Simulation summary

transition state of the gas-phase ligand exchange MoH2Cp2 + TiCl4 → MoHCp2Cl + TiHCl3, on the singlet potential energy surface; ωB97X-D3(BJ); interatomic distance R(Ti-H) of the incipient bond: 1.63 Å; Mayer bond order of the developing titanium–hydrogen bond: 0.76